With DFT-r2SCAN, we obtain for Mg at the Σ11 (113)[1-10] symmetric tilt grain boundary in bcc Mo (Mo substitutional site, 2.7 Å off the boundary plane, 1 solute/0.99 nm²) (remark: this method missed its lab check) an energy change on moving the solute from a substitutional site in bulk Mo to the segregation site of -0.20 eV.